bare (110)-oriented molybdenum surface, surface Mo atom (bonded to 10 Mo, and to S of the adsorbate; level with the adsorbate-free surface's top heavy atom; one of 2 alike) beside intact adsorbed PhSH, areal coverage of 0.89 per square nanometer
functional: r2SCAN ΔSCF on r2SCAN+rVV10 geometries
remark: its lab check passed, but had no case like this; at best metastable, as a reacted form is lower
core-level Mo 3d5/2 binding energy (from the Fermi level, calibrated to one measured line): 227.67 eV
core-level Mo 3d5/2 binding-energy shift (relative to the substrate's own line): -0.22 eV
initial-state part of the Mo 3d5/2 shift (relative to the substrate's own line): -0.14 eV
final-state (screening) part of the Mo 3d5/2 shift (relative to the substrate's own line): -0.08 eV